Simulation summary

We ran PBEsol+DMFT on monoclinic RuMnP4 (#10) (on the lattice of MnRuAs4) and found that its largest long-lived d-shell local moment in the paramagnetic state is 1.602 μB, its largest instantaneous d-shell magnetic moment is 2.377 μB and its quasiparticle mass enhancement is 3.129.

We ran PBEsol+DMFT on monoclinic SnPd4 (#10) and found that its largest long-lived d-shell local moment in the paramagnetic state is 0.017 μB, its largest instantaneous d-shell magnetic moment is 0.663 μB and its quasiparticle mass enhancement is 1.038.